Calculations on Ni(Me-amd) adsorbed on Al-terminated Ni2Al3(10-11) (Me-amd: N,N'-dimethylacetamidinate) with RPBE//rev-vdW-DF2 (remark: the same calculation in rev-vdW-DF2 missed its lab check) yield a formation energy relative to Ni(s), CH4(g), NH3(g) and H2(g) of 3.79 eV. Calculations on interstitial O near the interface of amorphous La2O3 on amorphous SiO2 (5.3 Å into the amorphous La2O3 from interface 1, bonded to 3 La + 1 O at charge +2, bonded to 4 La at charge -2, Fermi level at the VBM of amorphous La2O3, against O2 molecules) with HSE06 hybrid DFT (remark: one site in one model; includes a wider rearrangement of the stack; not checked against measurements) yield a ΔEf, charge state -1 of 1.88 eV.